Simulation summary

- a free-standing (111) film of 5 cation layers cut from polar orthorhombic (Pca21) ZrO2, polar axis c, 1×2 cell, with 3 × (OH⁻ added on the positive face and H⁺ added on the negative face) per 92 Å² cell: r²SCAN+rVV10 (remark: not checked against measurements) cation-plane spacing d(1–2), numbered inwards from the face at the positive end of the polarisation 2.935 Å, cation-plane spacing d(2–3), numbered inwards from the face at the positive end of the polarisation 2.930 Å, cation-plane spacing d(3–4), numbered inwards from the face at the positive end of the polarisation 2.955 Å, cation-plane spacing d(4–5), numbered inwards from the face at the positive end of the polarisation 2.955 Å
- Pca2_1 HfO2 (101) slab in vacuum (8 cation layers), polar axis c, with 1 × (3 O replaced by 2 N) on each face per 36 Å² cell, faces named by its polarization as cut: r²SCAN+rVV10 (remark: not checked against measurements; the film left that phase as it relaxed, and what it became depends on the search) cation-plane spacing d(1–2), numbered inwards from the face at the positive end of the polarisation 1.475 Å, cation-plane spacing d(2–3), numbered inwards from the face at the positive end of the polarisation 1.927 Å, cation-plane spacing d(3–4), numbered inwards from the face at the positive end of the polarisation 1.934 Å, cation-plane spacing d(4–5), numbered inwards from the face at the positive end of the polarisation 1.928 Å, cation-plane spacing d(5–6), numbered inwards from the face at the positive end of the polarisation 1.933 Å, cation-plane spacing d(6–7), numbered inwards from the face at the positive end of the polarisation 1.928 Å